Calculated properties

Task: estimate the r2SCAN ΔSCF on r2SCAN+rVV10 geometries result for a surface Ir atom (bonded to 9 Ir, and to C of the adsorbate; 0.1 Å above the adsorbate-free surface's top heavy atom) beside the adsorbed product of the step GaMe3 → GaMe2* + Me* on bare Ir(111) (coverage 0.98 per nm²) (remark: its lab check passed, but had no case like this; the product may have lower forms).
Answer: Ir 4f7/2 XPS peak position on a Fermi-referenced binding-energy scale calibrated with one measured line 60.48 eV, Ir 4f7/2 core-level shift with respect to the substrate line -0.33 eV, Ir 4f7/2 BE shift from the substrate line (initial-state part only) -0.43 eV and screening component of the substrate-referenced iridium 4f7/2 binding-energy shift 0.10 eV